With DFT (r2SCAN), we obtain for a molecule of O2 occupying an interstice of a low-density amorphous InGaZnO4 network (mass density 5.53 g/cm³) (charge 0, as a triplet O2 molecule, with O bonded to no metal, and O bonded to Zn at 2.38 Å) (remark: a learned potential made the glass) an O–O bond length of 1.217 Å, an ω_max of the defect (harmonic, host fixed) of 1488 cm^-1 and a ⟨q_Bader⟩ of those O atoms of -0.08 e.